Computed values

| crystal | space group | method | remark | result |
|---|---|---|---|---|
| monoclinic Rh3CuCa2O8 | Cm, #8 | PBEsol+U | signs depend on the cell's orientation | piezoelectric strain coefficient (d11) 9.2 pC/N; piezoelectric strain coefficient (d12) -2.2 pC/N; piezoelectric strain coefficient (d13) 1.1 pC/N; piezoelectric strain coefficient (d15) 69.1 pC/N; piezoelectric strain coefficient (d24) 18.6 pC/N; piezoelectric strain coefficient (d26) 7.2 pC/N |
| tetragonal Y2Si3O3N4 | P-42_1m, #113 | r2SCAN meta-GGA | signs depend on the cell's orientation | piezoelectric strain coefficient (d14) 4.8 pC/N; piezoelectric strain coefficient (d36) 0.8 pC/N |
| CuInCr4S8 | F-43m | r2SCAN and PBEsol+U | signs depend on the cell's orientation | piezoelectric strain coefficient (d14) 2.7 pC/N |
| MgGaAlTe2Se2 | C2 | r2SCAN+rVV10 and r2SCAN | signs depend on the cell's orientation | piezoelectric strain coefficient (d14) 0.2 pC/N; piezoelectric strain coefficient (d16) 4.0 pC/N; piezoelectric strain coefficient (d21) 3.8 pC/N; piezoelectric strain coefficient (d22) -1.8 pC/N; piezoelectric strain coefficient (d23) -2.3 pC/N; piezoelectric strain coefficient (d25) 2.2 pC/N |
| rhombohedral thulium formate (Tm(HCO2)3) | R3m, #160 | r2SCAN meta-GGA | signs depend on the cell's orientation | piezoelectric strain coefficient (d15) -4.7 pC/N; piezoelectric strain coefficient (d22) 3.5 pC/N; piezoelectric strain coefficient (d31) 0.5 pC/N; piezoelectric strain coefficient (d33) -2.6 pC/N |
| tetragonal Ag2Sr2TeSF2 | P4mm, #99 | r2SCAN meta-GGA | signs depend on the cell's orientation | piezoelectric strain coefficient (d15) 1.6 pC/N; piezoelectric strain coefficient (d31) -0.2 pC/N; piezoelectric strain coefficient (d33) 0.9 pC/N |
| hexagonal SnBaGe3O9 | P-6c2, #188 | r2SCAN meta-GGA | signs depend on the cell's orientation | piezoelectric strain coefficient (d22) 0.6 pC/N |
| hexagonal SnAgLa3S7 | P6_3, #173 | r2SCAN meta-GGA | signs depend on the cell's orientation | piezoelectric strain coefficient (d14) -2.2 pC/N; piezoelectric strain coefficient (d15) -4.0 pC/N; piezoelectric strain coefficient (d31) -13.1 pC/N; piezoelectric strain coefficient (d33) 29.8 pC/N |
| tetragonal Cr4AlPdS8 | I-4m2, #119 | r2SCAN and PBEsol+U | signs depend on the cell's orientation | piezoelectric strain coefficient (d15) -4.1 pC/N; piezoelectric strain coefficient (d31) 1.9 pC/N |
| monoclinic Ga2Bi2BaO7 | C2, #5 | r2SCAN meta-GGA | signs depend on the cell's orientation | piezoelectric strain coefficient (d14) 8.0 pC/N; piezoelectric strain coefficient (d16) 9.0 pC/N; piezoelectric strain coefficient (d21) 1.8 pC/N; piezoelectric strain coefficient (d22) -3.5 pC/N; piezoelectric strain coefficient (d23) 11.0 pC/N; piezoelectric strain coefficient (d25) 0.8 pC/N |
| tetragonal Al3CuP2Se2 | P-4m2, #115 | r2SCAN meta-GGA | signs depend on the cell's orientation | piezoelectric strain coefficient (d15) 0.3 pC/N; piezoelectric strain coefficient (d31) 0.4 pC/N |
| half-Heusler BiNiDy | - | r2SCAN meta-GGA | signs depend on the cell's orientation | piezoelectric strain coefficient (d14) 4.3 pC/N |